DFT-PBEsol run on Pr2Mn4Si3Ge (space group Amm2) (remark: doubtful) finished: DOS within ~0.4 eV of E_F = 1.656 states/eV per atom, spin polarization near E_F = 53.29 %, maximum site-projected spin moment = 1.702 μB
TM run on tetragonal SrCa2Ag (space group P4mm, tetragonal) finished: DOS within ~0.2 eV of E_F = 1.017 states/eV per atom, ⟨v_F⟩ = 3.463 10⁵ m/s